formula & space group & system & method & result \\
\hline
ScBiAl2O6 & R3 & -1.6% uniaxial strain along [1-100] & PBE & cell length a 5.218 angstrom; unit cell dimension c 13.41 angstrom; crystal density 6.292 g/cc; average nearest-neighbor distance 1.963 angstrom; min. O–1NN distance 1.869 angstrom; longest center-to-vertex distance in the O coordination polyhedron 2.350 angstrom \\
SrPbHfTiO6 & Pmmm & -1.5% biaxial strain in the (001) plane & PBEsol & directionally averaged hole effective mass (harmonic mean) 0.487 mₑ; ΔE vs. the undeformed cell 6.747 meV atom⁻¹; avg. in-plane stress (+ = tension) -5.469 GPa \\
Ag₅CuBi₂ & Pmm2, no. 25 & - & PW91 & heat of formation 0.1 eV atom⁻¹ \\
AuCu₃Sn₄ & P2/m, no. 10 & uniaxial [100] strain of +1.5% & vdW-DF-cx & ΔE vs. the undeformed cell 1.518 meV atom⁻¹; applied uniaxial stress (σ > 0 for tension) 1.724 GPa \\